compound & symmetry & method & result \\
\hline
RuRh2IrGa4 & R-3m & r²SCAN & states at Fermi level with spin-orbit coupling 0.18 per eV per atom \\
Mg4In2Ga5 & P2/m & r²SCAN & states at the Fermi level per eV per atom of its element (In 5s) 0.096; states at the Fermi level per eV per atom of its element (In 5p) 0.39; states at the Fermi level per eV per atom of its element (Ga 4s) 0.095; states at the Fermi level per eV per atom of its element (Ga 4p) 0.42 \\